Calculated properties

Si dangling bond (backed by two Si and one O) with added F near the interface of HfO2/SiO2 on Si(001) (model 2), interface 1 (SiO2 on the upper Si(001) face), 0.6 Å into the Si / HSE (remark: one site in one model; shallow levels aren't counted; a lower structure may be missing) / stable charge state throughout the Si band gap 0.00 e
a Si dangling bond (backed by three O) with added NH2 near the interface of nitrided SiO2 on Si(001), 5.9 Å into the amorphous SiO2 from interface 1 / HISS (remark: one site in one model; shallow levels aren't counted; a lower structure may be missing) / stable charge state throughout the Si band gap 0.00 e